Calculated properties

* stepped Si(001)-(2×1) with rebonded SB steps, H-terminated except at the reaction site, reaction GeH3CH3(g) → GeH2CH3* + H* (dissociative adsorption) at two neighbouring rebonded atoms at a step's foot (bare Si and bare Si), cell cross-section 4.73 nm² parallel to the surface: r2SCAN+rVV10 (remark: this method missed its lab check on barriers) activation barrier (from the adsorbed state) 0.09 eV, transition-state energy (relative to the separated reactants) -0.30 eV, reverse barrier 2.38 eV, overall barrier (largest rise from any state to a later one) 0.09 eV
* an isolated pair of neutral Ge and Zr atoms, lowest electronic state found, head-on collision, by centre-of-mass energy: scalar-relativistic r2SCAN (remark: not checked against measurements) distance of closest approach (at 300 eV) 0.841 Å, distance of closest approach (at 1000 eV) 0.615 Å, distance of closest approach (at 3000 eV) 0.4354 Å
* low-density amorphous InGaZnO<sub>4</sub> (mass density 5.53 g/cm³) containing an Cl_i defect, site where it relaxes to chloride at q = -1, with Cl–Zn bonds of 2.24 and 2.36 Å, Fermi level at the CBM, referenced to ½Cl<sub>2</sub>: HISS (remark: a learned potential made the glass; not checked against measurements; one site in one model) formation energy (charge -1) -1.80 eV
* pair of neutral In and Pt atoms in vacuum, lowest-energy electronic state found: scalar-relativistic r2SCAN energy of the next electron configuration found above the lowest (1.3 Å apart) 0.60 eV, energy of the next electron configuration found above the lowest (1.4 Å apart) 0.58 eV, energy of the next electron configuration found above the lowest (2.2 Å apart) 0.58 eV
* gas-phase ion-pair formation e⁻ + AlCl(OMe) → AlCl⁻ + OCH3⁺ (rearranged) + e⁻: ωB97M-V//ωB97X-D3(BJ) (remark: not checked against measurements) thermochemical threshold energy at 0 K 9.74 eV
* m-ZrO<sub>2</sub>, carbon–vacancy defect pair (CO–VO), charge +1, spin 1/2, on the O site with 4 Zr at a mean 2.21 Å and the O site with 3 Zr at a mean 2.09 Å, about C1 symmetry, nucleus: O with 4 Zr at 2.14 to 2.34 Å, 2.67 Å from the atom with the most spin: HSE (remark: this charge is never the stable one) isotropic ¹⁷O hyperfine coupling a -27.1 MHz, axial ¹⁷O hyperfine coupling b (A∥ = a + 2b) -9.83 MHz, quadrupole coupling eQVzz/h of ¹⁷O -0.96 MHz, field-gradient asymmetry η 0.81, net spin on the atom (in its Voronoi cell) 0.063 electrons, net s spin on the atom (in its PAW sphere) 0.003 electrons
* gas-phase dissociative ionization e⁻ + Si(NMe2)(OMe)2 → Si(NMe2)(OMe)⁺ + OCH3 + 2 e⁻: CCSD(T)//ωB97X-D3(BJ) (remark: not checked against measurements) thermochemical threshold energy at 0 K 10.86 eV
* C interstitial at the asymmetric 64° (8 -9 1 12)/(3 2 -5 -18) grain boundary in hcp Ru, site no. 1 of 106 in order of increasing energy from a machine-learning potential, 0.8 solutes per nm²: GGA-PBEsol (remark: not checked against measurements) segregation energy from its most stable site in bulk Ru (negative if bound) -1.72 eV
* zinc-blende SiGe (F-43m, #216), vacancy–hydrogen defect pair (V<sub>Si</sub>–H<sub>i</sub>), an ordered alloy, charge -2, spin 1/2, about Cs symmetry, nucleus: Ge with 3 Si at 2.41 to 2.47 Å and 1 H at 2.69 Å, with the most spin, mean of 2 alike: DD-PBE0 on HSE06 geometries net spin on the atom (in its Voronoi cell) 0.175 electrons
* gaseous AcOMe⁻, doublet, in loosely held pieces, anion of: methyl acetate: ωB97X-D3(BJ) (remark: the ion is at best metastable) zero-point energy 2.172 eV
* the gas-phase dissociative ionization e⁻ + TiCp2Me → TiCpMe + Cp⁺ + 2 e⁻: r2SCAN-D4//ωB97X-D3(BJ) (remark: not checked against measurements) thermochemical threshold energy at 0 K 12.13 eV
* one cesium atom on free-standing monolayer 1H-MoS<sub>2</sub> with one molybdenum vacancy: HSE06+rVV10 on r2SCAN+rVV10 geometries (remark: not checked against measurements) barrier to pass through the sheet from where it lands 5.02 eV
* monoclinic Bi<sub>6</sub>AgS<sub>9</sub> (C2/m, #12), relaxed using the r2SCAN functional, b the shortest axis and c the longest: r2SCAN + Boltzmann transport with a constant relaxation time (remark: this method missed its lab check on Hall coefficients for a constant mean free path; without dispersion, so weakly bound layers or chains may lie too far apart; a component's sign depends on the scattering that is assumed; so anisotropic that a polycrystal's value can lie far from the mean; numerically unsure, as it hardly conducts in one direction) ordinary weak-field Hall coefficient at 295 K (negative if electron-like) (averaged over directions) -33.6 ×10⁻¹⁰ m³/C
* gaseous Fe(PF3)3, name: tris(trifluorophosphine)iron: PBE0-D3(BJ)//ωB97X-D3(BJ) (remark: not checked against measurements) vertical ionization energy 8.29 eV, adiabatic ionization energy 6.96 eV, vertical electron affinity 1.69 eV
* the reaction Si2H6* → SiH3SiH2* + H* on Si-terminated C54-TiSi2(111): rev-vdW-DF2 Si-H distance in the transition state (breaking bond) 2.24 Å, magnitude of the transition state's imaginary frequency (rigid slab) 22 cm-1, net Bader charge on the adsorbate in the transition state -0.63 e, zero-point correction to the forward barrier 0.00 eV
* C40 NbSi2(0001) / 7 atomic planes of N-terminated rock-salt TiN(111) / C40 NbSi2(0001) junction, bottom-to-top order, 3:7:3 commensurate interface supercell (surface cells per layer), max. strain 3.3%, layer-to-layer twist of close-packed rows 17°, then 17°: GGA-PBEsol (remark: the same calculation in r2SCAN missed its lab check; an idealized interface) work of adhesion (between the TiN and the upper NbSi2) 3.29 J/m²